Calculated properties

* an isolated pair of neutral Al and Mo atoms, lowest electronic state found, head-on collision, by centre-of-mass energy: scalar-relativistic CCSD(T) (remark: not checked against measurements) minimum approach distance at an energy of 1 eV 1.954 angstrom, minimum approach distance at an energy of 3 eV 1.783 angstrom, minimum approach distance at an energy of 10 eV 1.532 angstrom, minimum approach distance at an energy of 30 eV 1.284 angstrom, minimum approach distance at an energy of 100 eV 1.007 angstrom, minimum approach distance at an energy of 300 eV 0.744 angstrom
* amorphous In-Ga-Zn-O (In:Ga:Zn = 4:2:3), O atom (neighbours Ga at 1.83 Å (which has 4 O), Zn at 1.88 Å (4 O), In at 2.02 Å (5 O)), non-defective cell, melt-quench realization 2: r2SCAN (remark: not checked against measurements; a learned potential made the glass) initial-state contribution to the O 1s binding energy shift from the average over O atoms in the defect-free film 0.03 eV
* Ru at the Σ5 (310)[001] symmetric tilt grain boundary in bcc Mo, substituting for Mo, 1.27 solute atoms per nm²: r²SCAN + Landauer transport (remark: this method missed its lab check on pure metals' clean boundaries; may not be converged) solute contribution to the specific grain boundary resistance 0.031 fΩ m², resistance-area product 0.700 fΩ m², average probability of electron reflection 46.2 %, Landauer conductance per unit area 0.6601 ×10¹⁵ S/m²
* bond scission in CO$_2$* yielding CO* + O* on hexagonal MoSi$_2$(10-11) terminated by Si atoms: RPBE//rev-vdW-DF2 transition-state energy relative to the gas-phase reactant 0.51 eV